{"formula": "diamond (carbon)", "case": "aluminum-vacancy complex (Al_C–V_C), charge 0, spin 1/2, about Cs symmetry, nucleus: C with 4 C at 1.53 to 1.54 Å, 2.45 Å from the atom with the most spin, mean of 4 alike", "xc": "DFT-HSE06", "¹³C hyperfine tensor eigenvalue with the smallest absolute value [MHz]": 10.1, "¹³C hyperfine principal value A2 (intermediate in magnitude) [MHz]": 10.4, "principal ¹³C hyperfine coupling constant of largest magnitude [MHz]": 20.2, "core-polarization correction to the ¹³C Fermi-contact hyperfine coupling [MHz]": -3.29}
{"formula": "4H-carborundum", "case": "osmium on the silicon site (Os_Si), 4H polytype, charge -1, spin 1/2, on the hexagonal site of Si, about Cs symmetry, nucleus: C with 4 Si at 1.88 to 1.90 Å, 4.77 Å from the atom with the most spin, mean of 2 alike", "xc": "DFT-HSE06", "¹³C hyperfine tensor eigenvalue with the smallest absolute value [MHz]": 24.7, "¹³C hyperfine principal value A2 (intermediate in magnitude) [MHz]": 24.7, "principal ¹³C hyperfine coupling constant of largest magnitude [MHz]": 28.6, "core-polarization correction to the ¹³C Fermi-contact hyperfine coupling [MHz]": -0.80}